Computed values

Ta(110) (clean surface), surface Ta atom (bonded to 10 Ta, and to N of the adsorbate; 0.3 Å above the adsorbate-free surface's top heavy atom; one of 4 alike) beside the adsorbed product of the step Hf(NMe2)4 → Hf(NMe2)3* + NMe2*, surface concentration Γ = 0.81 nm⁻² | RPBE ΔSCF on r2SCAN+rVV10 geometries (remark: its lab check passed, but had no case like this; the product may have lower forms) | E_B(Ta 4f7/2) (E_F = 0, calibrated to one experimental line) 22.13 eV | Ta 4f7/2 BE shift from the substrate signal 0.56 eV